Simulation summary

HfSn3S4Se4 (Pm), sheet, 1 ML / GGA-PBE / calculated smallest direct gap: 0.838 eV
Ga4TeSe3 (P2/m) / HSEsol / calculated smallest direct gap: 1.239 eV
YSc2N3 (Immm) / HSE03 / calculated smallest direct gap: 1.326 eV
ordered Sc0.5Al0.5N (11-20) (P3m1), 10.0 Å thick film / HSE / calculated smallest direct gap: 3.266 eV